Simulation summary

CrCo₂ [Cmcm, #63] / r2SCAN meta-GGA / shortest Cr–Co bond length: 2.46 Å / Co–Co nearest-neighbor distance: 2.48 Å